Computed values

formula; case; method; remark; result
a-SiO₂ in the dried state (surface concentration of free OH: 1.4/nm²) with Si sites that are strained and exposed; "reaction [C2H6N]* + Ru(tmm)(CO)3 → [C2H6N]Ru(tmm)(CO)2* + CO (Ru(tmm)(CO)3 = tricarbonyl(trimethylenemethane)ruthenium) at a full inhibitor layer of (dimethylamino)trimethylsilane (bound by SiMe3(NMe2) → SiC3H9* + C2H6N*; 0.7 per nm²), 10 Pa gas pressure, 1.45 nm² cell"; transition-state theory on r²SCAN+rVV10; "not checked against measurements; an unconfirmed saddle; one patch of a glass that a learned potential made; the slab has a lower form; with estimated vibrations"; "log10 of the prefactor of the reaction from the adsorbed state in s⁻¹ (250 °C) 12.7; log10 of the rate constant of the reaction from the adsorbed state in s⁻¹ (250 °C) -9.0"
O-covered TiN(111) (1 ML O in the sites the next N layer would occupy), 1/3 of the O carrying H; reaction O-H* + Hf(MeCp)2Me2 → O-Hf(MeCp)Me2* + MeCpH (Hf(MeCp)2Me2 = dimethylbis(methylcyclopentadienyl)hafnium), surface cell area 1.62 nm²; rev-vdW-DF2//r²SCAN+rVV10; not checked against measurements; reaction energy (from the separated reactants to the separated products) -0.75 eV
amorphous HfO2 with 6.7 OH per nm²; "reaction O-H* + HfCl4 → O-HfCl3* + HCl at a full inhibitor layer of FC6H4NH2 (bound by FC6H4NH2 + OH* → C6H5NF* + H2O; 3.3 per nm²), 1.19 nm² cell"; HSE06-D3(BJ)//r²SCAN+rVV10; "not checked against measurements; one patch of a glass that a learned potential made"; reaction energy (from the separated reactants to the separated products) -0.66 eV
bare Ru(0001); "reaction HfCp(NMe2)3 → C11H22HfN3* + H* (by C-H scission; HfCp(NMe2)3 = (cyclopentadienyl)tris(dimethylamido)hafnium) at a full inhibitor layer of 1-octanethiol (bound by OctSH → C8H17S* + ½ H2; 5.7 per nm²), 1.57 nm² cell, gas at 10 Pa"; transition-state theory on r²SCAN+rVV10; "not checked against measurements; from a constrained structure, not a true saddle; the inhibitors move aside, over an unknown barrier; with estimated vibrations"; "Arrhenius activation energy of the reaction from the adsorbed state (250 °C) 7.25 eV; log10 of the prefactor of the reaction from the adsorbed state in s⁻¹ (250 °C) 8.4; log10 of the rate constant of the reaction from the adsorbed state in s⁻¹ (250 °C) -61.4; log10 of the reaction probability per collision (250 °C) -76.6"
clean (110) surface of tungsten; reaction MoO2Br2 → MoO2Br* + Br*, surface cell area 1.13 nm²; rev-vdW-DF2//r²SCAN+rVV10; "r2SCAN+rVV10 missed its lab check on barriers; a higher saddle may lie on the way; the saddle may be that of another motion"; "transition-state energy (relative to the separated reactants) -5.03 eV; largest barrier from a minimum on the path itself 0.20 eV"
bare Mo(110); "reaction [C4H7O]* + Ru(tmm)(CO)3 → [C4H7O]Ru(tmm)(CO)2* + CO (Ru(tmm)(CO)3 = tricarbonyl(trimethylenemethane)ruthenium) at a full inhibitor layer of butanal (bound by butanal → C4H7O* + ½ H2; 5.9 per nm²), less one molecule per cell,, 1.54 nm² cell, gas at 10 Pa"; transition-state theory on r²SCAN+rVV10; "not checked against measurements; from a constrained structure, not a true saddle; with estimated vibrations"; log10 of the rate constant of the reaction from the adsorbed state in s⁻¹ (250 °C) -16.7
bare TiSi₂ (C54) (001); "reaction HfCl4 → HfCl3* + Cl* at a full inhibitor layer of pyridine (bound by pyridine → C5H4N* + H*; 3.8 per nm²), less one molecule per cell,, 10 Pa gas pressure, 1.57 nm² cell"; transition-state theory on r²SCAN+rVV10; "not checked against measurements; a higher saddle may lie on the way; the product can fall back, so it assumes a further step that takes 1 s; the slab has a lower form; with estimated vibrations"; "log10 of the net rate per site in s⁻¹, ignoring competing reactions (150 °C) -18.1; log10 of the net rate per site in s⁻¹, ignoring competing reactions (250 °C) -14.6; log10 of the net rate per site in s⁻¹, ignoring competing reactions (350 °C) -12.3"
clean (111) surface of copper; "H2O adsorbed on a full inhibitor layer of isopropanol (bound by iPrOH → C3H7O* + ½ H2; 3.4 per nm²), surface cell area 1.48 nm²"; transition-state theory on rev-vdW-DF2//r²SCAN+rVV10; r2SCAN+rVV10 missed its lab check on layers' densities and losses; "Arrhenius activation energy of molecular desorption (250 °C) 0.19 eV; log10 of the rate constant of molecular desorption in s⁻¹ (150 °C) 11.8; log10 of the rate constant of molecular desorption in s⁻¹ (250 °C) 12.2; log10 of the rate constant of molecular desorption in s⁻¹ (350 °C) 12.5; log10 of the rate constant of molecular desorption in s⁻¹ (450 °C) 12.7"
amorphous MoO₃ with 4.1 × 10¹⁴ OH/cm² (model of Mo native oxide); full inhibitor layer of bis(dimethylamino)dimethylsilane (bound by SiMe2(NMe2)2 + H* → SiC4H12N* + C2H7N), 2.0 molecules per nm² in a 1.46 nm² surface cell; r²SCAN+rVV10; "one patch of a glass that a learned potential made; this layer may not form"; "highest occupied level of the slab (relative to vacuum) -5.06 eV; lowest unoccupied level of the slab (relative to vacuum) -4.67 eV"
pristine amorphous Al₂O₃; "reaction Ru(tmm)(CO)3 → Ru(tmm)(CO)2* + CO (Ru(tmm)(CO)3 = tricarbonyl(trimethylenemethane)ruthenium) at a full inhibitor layer of (dimethylamino)trimethylsilane (bound by SiMe3(NMe2) → SiC4H12N* + CH3*; 0.9 per nm²), 10 Pa gas pressure, 1.11 nm² cell"; transition-state theory on rev-vdW-DF2//r²SCAN+rVV10; "not checked against measurements; an unconfirmed saddle; one patch of a glass that a learned potential made; with estimated vibrations"; "Arrhenius activation energy of the reaction from the adsorbed state (250 °C) 1.60 eV; log10 of the rate constant of the reaction from the adsorbed state in s⁻¹ (250 °C) -2.5; log10 of the reverse rate constant in s⁻¹ (250 °C) 11.1; log10 of the reaction probability per collision (250 °C) -13.5"
Si(100)-(2×1), with one NH2 and one H on each dimer, and every NH2 on the same side of the row; HfCl4 adsorbed, 1.18 nm² cell; r²SCAN+rVV10; not checked against measurements; molecular adsorption energy (negative if bound) -1.83 eV
a-Si₃N₄ surface bearing 4.3 NH₂ groups and 4.3 NH groups per nm²; "reaction [C2H4S2]H* + Ru(EtCp)2 → [C2H4S2]Ru(EtCp)* + EtCpH (Ru(EtCp)2 = bis(ethylcyclopentadienyl)ruthenium) at a full inhibitor layer of 1,2-ethanedithiol (bound by ethanedithiol + NH2* → C2H5S2* + NH3; 3.4 per nm²), less one molecule per cell,, 10 Pa gas pressure, 1.16 nm² cell"; transition-state theory on rev-vdW-DF2//r²SCAN+rVV10; "not checked against measurements; a lower path may exist; its edge-sharing tetrahedra may be unusually reactive; one patch of a glass that a learned potential made; the reference layer relaxed to a lower form; the slab has a lower form; with estimated vibrations"; "Arrhenius activation energy of the reaction from the adsorbed state (250 °C) 1.53 eV; log10 of the rate constant of the reaction from the adsorbed state in s⁻¹ (250 °C) -0.9; log10 of the reverse rate constant in s⁻¹ (250 °C) 4.0; log10 of the forward rate per site in s⁻¹, ignoring the reverse reaction (250 °C) -8.5"
model Ru native oxide: disordered RuO₂ overlayer on Ru(0001), 3.8 OH per nm²; inhibitor layer of 3-hexyne (bound by hexyne → C6H10*), surface cell area 1.57 nm²; RPBE//r²SCAN+rVV10; "r2SCAN+rVV10 missed its lab check on layers' densities and losses; its electronic state is in doubt; one more molecule would fit; one patch of a glass that a learned potential made"; reaction energy per added molecule (from 0 to 0.6 per nm²) -1.93 eV
(0001) surface of wurtzite CoO bearing 5.7 bridging OH groups per square nanometre, representing cobalt native oxide; "reaction [C4H9O3P]* + Hf(NMe2)4 → NMe2* + [C4H9O3P]Hf(NMe2)3* (Hf(NMe2)4 = tetrakis(dimethylamido)hafnium) at a full inhibitor layer of butylphosphonic acid (bound by BuPO3H2 → PC4H10O3* + H*; 2.8 per nm²), less one molecule per cell,, surface cell area 1.40 nm²"; r²SCAN+rVV10; "not checked against measurements; in the adsorbed product the ligand only bridges to the surface"; reaction energy (from the separated reactants to the adsorbed products) -0.75 eV
clean (111) surface of platinum; "reaction C4H7O* → C4H6O + H* at a full inhibitor layer of butanal (bound by butanal → C4H7O* + ½ H2; 5.4 per nm²), surface cell area 1.67 nm²"; r²SCAN+rVV10; "this method missed its lab check on layers' densities and losses; the reference surface relaxed to a lower form"; "activation barrier 1.03 eV; reaction energy (to the adsorbed products) 0.29 eV"